* the reaction SiF2CH3* → SiFCH3* + F* on Ru(0001): harmonic transition-state theory on RPBE//rev-vdW-DF2 log₁₀ of the forward rate constant kf (s⁻¹) at 200 °C 2.2, log₁₀ of the forward rate constant kf (s⁻¹) at 300 °C 4.1, log₁₀ of the forward rate constant kf (s⁻¹) at 400 °C 5.5, log10 of the reverse rate constant in s⁻¹ at 300 °C, per site at unit coverages 9.8
* hydroxylated ZrO2(-111) in the monoclinic phase, with 4.5 bridging OH/nm², reaction O-H* + Ru(EtCp)2 → O-Ru(EtCp)* + EtCpH (Ru(EtCp)2 = bis(ethylcyclopentadienyl)ruthenium) at a full inhibitor layer of butanethiol (bound by BuSH + OH* → C4H9S* + H2O; 3.0 per nm²), 1.33 nm² cell, gas at 10 Pa: transition-state theory on rev-vdW-DF2//r2SCAN+rVV10 (remark: not checked against measurements; from a constrained structure, not a true saddle; with estimated vibrations) decadic logarithm of the rate coefficient in s⁻¹ for reaction out of the adsorbed state at 250 °C -21.6
* subsurface O interstitial in Pd(111), 1.7 O atoms/nm², most stable site up to 2.15 Å deep: rev-vdW-DF2 (remark: this method missed its lab check on pure metals) energy change on absorbing O from H2O(g) and releasing H2(g) (negative if energetically favourable) 2.90 eV, energy referenced to oxygen adsorbed on the surface 2.00 eV
* Al7BN8 (space group Cm), As on B's site, an ordered alloy: DFT-r2SCAN (remark: this charge state isn't settled) Bader charge of the As atom in charge state -4 -0.82 e